DFT results

compound; space group; system; functional; remark; result
HfZr5Al6; Imm2, No. 44; dopants on nearby sites; BEEF-vdW; -; density of electronic states g(E) within roughly 0.4 eV on either side of the Fermi level 0.786 states/eV per atom
MgTiF6; R-3, No. 148; point defect Ga_Ti, 1 in every 4 substituted; r²SCAN; doubtful: the cells may differ in a second way, such as a distortion that only some of them made, so their differences needn't come from the stated change; relative change in mean atomic volume -5.612 %